Simulation summary

Calculations on CsCl-type SrTe (Pm$\bar{3}$m) with LDA (remark: doubtful: it includes the strain energy of another functional's geometry) yield an energy of formation of -1.5 eV per atom.
Calculations on La2Ni2Zn (Immm) with PBEsol yield an energy of formation of -0.3 eV per atom.